Calculated properties

GGA-PBEsol gives Rh2PtCuAl4 [C222] a lowest optical-branch frequency at the BZ center (negative for an imaginary mode) of 86.27 cm-1, an electron-phonon interaction constant lambda of 0.198 and an electron mean free path λ (300 K) of 14.73 nm.